Simulation summary

Q: What does DFT (r2SCAN) give for a vacancy on the O sublattice of monoclinic HfO₂ [P2₁/c] (fourfold-coordinated O site, +2 charge state) (remark: a lower structure may have been missed; this charge state may not be the stable one)?
A: The distance from the vacant site to O (the 4th nearest O) is 2.47 Å.